Ag(AsF6)2 [P-1] was studied in r2SCAN+rVV10, where its other spins edge below the valence band top equals 0.18 eV and its other spins edge above the conduction band bottom equals 3.82 eV.